Computed values

r²SCAN ΔSCF on r²SCAN+rVV10 geometries predicts that a surface W atom (bonded to 10 W, and to 2 C and Pt of the adsorbate; 0.1 Å above the adsorbate-free surface's top heavy atom) beside intact adsorbed Pt(MeCp)Me3 on adsorbate-free W(110) (adsorbate coverage of 0.88 per nm²) (remark: its lab check passed, but had no case like this; partly dissociated, with a bond stretched by over 18%; at best metastable, as a reacted form is lower) has a W 4f7/2 core-level binding energy relative to E_F (calibrated against one experimental peak) of 31.64 eV, a XPS chemical shift of W 4f7/2 from the substrate component of 0.25 eV, a ΔBE_initial(W 4f7/2) vs. substrate peak of 0.37 eV and a final-state contribution to the W 4f7/2 core-level shift relative to the substrate peak of -0.12 eV.